Within ωB97X-D3(BJ), gaseous TiMe3⁺ (singlet, cation of: trimethyltitanium) is found to have a zero-point energy of 2.785 eV.
An In atom (bonded to 5 O; 3.23 Å from the defect) at an O vacancy holding one H (charge +1; as H on metal; the missing O was bonded to 3 In; nearest metals In at 2.1 Å, In at 2.2 Å, In at 2.4 Å, In at 3.1 Å and In at 3.2 Å) in amorphous phase of In-Ga-Zn-O with 4:2:3 cation stoichiometry was studied in LAK on r2SCAN geometries (remark: such values missed their lab check, which had only other elements; a learned potential made the glass), where its quadrupole coupling C_Q of ¹¹⁵In equals -104 MHz.
Within PBEsol on HSE06 geometries, W on In's site next to a vacancy of In in InGaZnO4 in P2/m (Ga and Zn ordered in rows, charge +1, spin 1/2, on the In site with 6 O at a mean 2.19 Å and the In site with 6 O at a mean 2.19 Å, about C1 symmetry, nucleus: In with 6 O at 2.14 to 2.22 Å, 5.06 Å from the atom with the most spin) (remark: the isotropic part lacks core polarization) is found to have an isotropic ¹¹⁵In hyperfine coupling a of -5.20 MHz and an axial ¹¹⁵In hyperfine coupling b (A∥ = a + 2b) of 0.27 MHz.
Within PBE0-D3(BJ)//ωB97X-D3(BJ), the gas-phase dissociative electron attachment e⁻ + InEt2(hmds) → InEt(hmds)⁻ + C2H5 (hmds: bis(trimethylsilyl)amido) (remark: not checked against measurements) is found to have a thermochemical threshold energy at 0 K of 0.57 eV.
the aqueous-phase oxidation of GeH2(OH)-SiH3 (a model cluster for SiGe) with H2O2 at the Ge-Si bond (3 additional explicit water molecules, 1 M etchant, stepwise oxidation) was studied in PBE0-D3(BJ)/SMD//B3LYP-D4 (remark: this method missed its lab check; ωB97M-V's barriers for Ge and SiGe are far above those from measured etch rates), where its Gibbs energy barrier at 25 °C (largest rise from the reactants or any minimum reached first) equals 88.1 kJ/mol and its log10 of the Eyring rate per bond in s⁻¹ (25 °C, 1 mol/L of etchant) equals -2.6.
In the lab, WSi2 (C11, I4/mmm) at ambient pressure shows a = 3.211, c = 7.868 Å. Within GGA-PBEsol, WSi2 in I4/mmm, no. 139 (C11b phase, hydrostatic pressure fixed at −2 GPa) is found to have a lattice constant a of 3.214 Å and a lattice constant c of 7.836 Å.
An O atom (neighbours Ga at 1.85 Å (which has 5 O), Ga at 2.03 Å (4 O), Zn at 2.04 Å (5 O), In at 2.15 Å (6 O); 2.8 Å from the defect) at an O vacancy (charge +1; the missing O was bonded to 2 Ga; nearest metals Ga at 1.9 Å, Ga at 2.4 Å, Zn at 2.7 Å, Ga at 2.9 Å and Zn at 3.0 Å) in amorphous In-Ga-Zn oxide (In:Ga:Zn = 1:4:1) was studied in r²SCAN (remark: a learned potential made the glass; this form is never the stable one in HSE06), where its net s spin on the atom (in its PAW sphere) equals 0.008 electrons and its net p spin on the atom (in its PAW sphere) equals 0.044 electrons.
R3m-structured InGaZnO4 with 7.7×10²⁰ Al atoms per cubic centimeter in place of 6.25% of its Zn atoms (crystalline, separate Ga and Zn layers, periodic dopants (q = 0), undoped r2SCAN cell, w/o SOC) was studied in TASK on r2SCAN geometries (remark: the same calculation in HSE06 missed its lab check), where its computed change in the band gap (undoped host with as many electrons in jellium) equals -0.023 eV, its rise of the absorption edge (undoped host with as many electrons in jellium) equals 0.906 eV, its optical effective mass (undoped host with as many electrons in jellium) equals 0.399 m_e and its unscreened plasma energy (undoped host with as many electrons in jellium) equals 1.63 eV.
Within optB88-vdW//rev-vdW-DF2, Mo(CH2CHCH2)Cp(CO)2 adsorbed on Mo(110) precovered with 1.1 (Cp) per nm² (surface cell area 1.75 nm²) (remark: the same calculation in rev-vdW-DF2 missed its lab check on clean surfaces; it may split as it lands) is found to have an adsorption energy (negative if bound) of -4.83 eV and a change in adsorption energy from the clean surface (positive if weaker) of 0.02 eV.
A Ga atom (bonded to 4 O; 3.50 Å from the defect) at interstitial H (charge -1; as H on metal; nearest metals In at 1.9 Å, In at 2.1 Å, In at 2.9 Å, In at 3.0 Å and Zn at 3.4 Å) in amorphous In-Ga-Zn oxide (In:Ga:Zn = 4:1:1) was studied in r²SCAN (remark: not checked against measurements; a learned potential made the glass; usually not the lowest form at this charge; without the cell's charged background, about 0.2 eV higher per unit of positive charge; with the core hole its sign may differ), where its initial-state Ga 1s binding-energy shift (relative to its element's mean in the defect-free film) equals -0.21 eV and its initial-state Ga 1s binding-energy shift (relative to the same atom without the defect) equals -0.09 eV.
Within r2SCAN-D4//ωB97X-D3(BJ), the gas-phase dissociative electron attachment e⁻ + Pt(acac)2 → Pt(acac) + acac⁻ (acac: acetylacetonato) (remark: not checked against measurements) is found to have a thermochemical threshold energy at 0 K of 2.33 eV.
The reaction Si2H6(g) → Si2H5* + H* (dissociative adsorption; Si2H5 goes to the Si atom and H to the As atom) at the two atoms of one dimer (bare Si and bare As) on bare silicon (001) wafer surface, 2×1 reconstructed (2.36 nm² surface cell) was studied in transition-state theory on r2SCAN+rVV10 (remark: this method missed its lab check on barriers; a lower path may exist), where its log10 of the rate constant of crossing the barrier in s⁻¹ (from the adsorbed state, 800 °C) equals 7.5 and its log10 of the rate constant of crossing the barrier in s⁻¹ (from the adsorbed state, 1000 °C) equals 8.3.